Simulation summary

With HSE, we obtain for interstitial O in a stack of monoclinic HfO2(001) between TiN(111) electrodes (1.3 Å from the electrode's outer plane at interface 2, 6.3×10¹³ per cm²) (remark: one site in one model; not checked against measurements) an E_form (EF = electrode Fermi level, μ referenced to molecular O₂) of -5.34 eV. Calculations on N on O's site in a stack of amorphous ZrO2 between TiN(001) electrodes with 5.2 more O per nm² (2.0 Å from the electrode's outer plane at interface 1, at a site bonded to 1 Ti + 2 Zr, 8.6×10¹³ per cm²) with r²SCAN (remark: one site in one model; not checked against measurements) yield a defect formation energy for electrons exchanged with the electrode Fermi level, with respect to N₂ and O₂ molecules of 3.63 eV.